First-principles data

Task: estimate the HISS result for an O vacancy with 2 neighboring O replaced by 2 N, near the a-SiO2/a-InGaZnO4 interface (in the amorphous SiO2, 0.3 Å away from interface 1) (remark: one site in one model; a nearby site is lower; a lower state of another sort isn't counted; involves a charge at which two N have bonded as N2 or its anion; the defect moves or rebonds away from this site; includes a wider rearrangement of the stack; an unsure charge correction; not checked against measurements).
Answer: passivation reaction energy, atom exchange with N2 and O2 molecules, negative for an exothermic reaction, with the Fermi level at mid-gap of amorphous InGaZnO4 5.89 eV